Computed values

Within r²SCAN+rVV10, iPrNH2 adsorbed on hydroxylated α-Al2O3(0001), with 15.3 bridging OH per nm² (coverage 0.73 per nm², intact) is found to have a distortion energy of the surface on adsorption of 0.05 eV, a distortion energy of the adsorbate, E_dist,ads of 0.02 eV, an interaction energy between the distorted adsorbate and distorted surface of -0.72 eV and a nonlocal correlation contribution to the adsorption energy (dispersion) of -0.25 eV.
AlMe2Cl adsorbed on bare monoclinic HfO2(-111) (coverage 0.76 per nm², intact) was studied in r²SCAN+rVV10, where its distortion energy of the surface on adsorption equals 0.80 eV, its distortion energy of the adsorbate, E_dist,ads equals 0.92 eV, its interaction energy between the distorted adsorbate and distorted surface equals -4.66 eV and its nonlocal correlation contribution to the adsorption energy (dispersion) equals -0.43 eV.
Within r²SCAN+rVV10, Te(SiMe3)2 adsorbed on α-cristobalite SiO2(101) with 4.9 single silanols per nm² (coverage 0.61 per nm², intact) is found to have a distortion energy of the surface on adsorption of 0.12 eV, a distortion energy of the adsorbate, E_dist,ads of 0.02 eV, an interaction energy between the distorted adsorbate and distorted surface of -1.00 eV and a nonlocal correlation contribution to the adsorption energy (dispersion) of -0.49 eV.
Within r²SCAN+rVV10, TiI4 on Si(100)(2×1) with a single OH and a single H on each dimer, the OH groups aligned on one side of the row (coverage 0.85 per nm², intact) is found to have a distortion energy of the surface on adsorption of 0.26 eV, a distortion energy of the adsorbate, E_dist,ads of 0.58 eV, an interaction energy between the distorted adsorbate and distorted surface of -1.62 eV, a nonlocal correlation contribution to the adsorption energy (dispersion) of -0.54 eV, a ΔZPVE upon adsorption of 0.01 eV and a maximum harmonic frequency of the adsorbate of 309 cm⁻¹.